Calculated properties

formula  symmetry  case  method  remark  log10 of the vacancy-to-host-atom ratio at which half of the fluorine is trapped at 100 °C  log10 of the vacancy-to-host-atom ratio at which half of the fluorine is trapped at 400 °C  log10 of the vacancy-to-host-atom ratio at which half of the fluorine is trapped at 800 °C
Ti2CN  No. 141  fluorine trapped by the titanium vacancy  r2SCAN+rVV10 on rescaled r2SCAN geometries  not checked against measurements; the lowest interstitial has a host atom off its site, which may take a high barrier to reach; in the undisturbed crystal it would dissolve less, bind to vacancies much more strongly and perhaps move faster  -54.5  -30.3  -19.1